Calculated properties

With MS2, we obtain for lanthanum hexaboride (No. 221) a ΔE<sub>f</sub> of -0.57 eV atom⁻¹. Experiment gives it a formation enthalpy of -400 kJ/mol (cubic hexaboride).
Calculations on Mo2SbP (P-6m2) with GGA-PBEsol yield a ΔE<sub>f</sub> of -0.25 eV atom⁻¹.
Calculations on CuPt-ordered In2PAs (R3m) with GGA-PBEsol yield a ΔE<sub>f</sub> of -0.19 eV atom⁻¹.
Calculations on W2IrPt (Pmm2) with SevenNet-l3i5 (machine-learned potential) yield a ΔE<sub>f</sub> of -0.30 eV atom⁻¹.